When a (100) slab of Sr2Ag2In (C2/c, no. 15) (5.1 Å film) is calculated with HSE06 (remark: doubtful: it includes the strain energy of another functional's geometry), the surface energy σ is 0.55 J/m^2.

When the (11-20) surface of BaIrRhCu (R3m) (6.5 Å film) is calculated with r2SCAN (remark: doubtful), the surface energy σ is 1.42 J/m^2.

When the (100) surface of Mn3B4 (Immm) (4.4 Å film) is calculated with HSE06 (remark: doubtful: it includes the strain energy of another functional's geometry), the surface energy σ is 2.61 J/m^2.

When the (001) surface of KLiCu2Br4 (I222) (12.5 Å film) is calculated with vdW-DF3-opt2 (remark: doubtful: it includes the strain energy of another functional's geometry), the surface energy σ is 0.18 J/m^2.

When a (11-20) slab of TiTaCN (R3m, no. 160) (4.6 Å film) is calculated with SevenNet-l3i5 (machine-learned potential), the surface energy σ is 2.87 J/m^2.

When a (100) slab of Y4SiSe3 (I4/mmm, no. 139) (8.6 Å film) is calculated with PBEsol, the surface energy σ is 0.67 J/m^2.

When a (010) slab of Ag2AlTe3 (Cc, no. 9) (13.3 Å film) is calculated with PET-OMat-S (machine-learned potential), the surface energy σ is 0.29 J/m^2.

We ran TM on the (001) surface of PtSbAs (P21/c) (9.4 Å film) (remark: doubtful: it includes the strain energy of another functional's geometry) and found that its surface energy σ is 0.95 J/m^2.